CsLiCdTe$_{2}$ in P4$_{2}$/mmc, #131 / r2SCAN+rVV10 / average volume per atom 33.3 Å³ per atom
PbC6Cl2 in R-3m / r2SCAN+rVV10 / average volume per atom 16.8 Å³ per atom